## monoclinic IrCoNi$_2$Si$_8$ (P2/m, No. 10)
MS2 results
mean atomic volume: 13 A^3/atom

## TaP (P63/mmc), at 5 GPa
DFT-PBEsol results
mean atomic volume: 15 A^3/atom

## cubic Pd$_2$AuIn (Fm-3m, No. 225), at 2.5 GPa
PET-MAD-S 1.6 (machine-learned potential) results
mean atomic volume: 16 A^3/atom

## HfSi2O6 (C222), at 3 GPa
r2SCAN+D3(BJ)-ATM results
mean atomic volume: 16 A^3/atom

## 1T-PtSSe, +2.4% isotropic strain within the (0001) plane
PBE+D3(BJ) results
mean atomic volume: 19 A^3/atom

## tetragonal Co$_2$Ir (I4/mmm, No. 139), at 10 GPa
DFT-PBEsol results
mean atomic volume: 11 A^3/atom

## monoclinic TaSi$_5$C$_3$Ge$_3$ (Cm, No. 8)
GFN1-xTB (tight binding) results
mean atomic volume: 16 A^3/atom

## trigonal Ga$_2$AlN$_2$P (P3m1, No. 156), -0.75% isotropic strain within the (0001) plane
DFT-PBE results
mean atomic volume: 14 A^3/atom